formula, space group, theory, bulk modulus K [GPa]
Ge4HfLa2Pt3, "P-4m2, No. 115", HISS, 133